DFT results

## hexagonal close-packed tin
DFT (PBEsol) results
remark: doubtful: the differences between the cells may be largely numerical noise or rounding
bulk modulus: 57 GPa
experimental value: Sn (tetragonal, I41/amd): bulk modulus 58 GPa (298 K)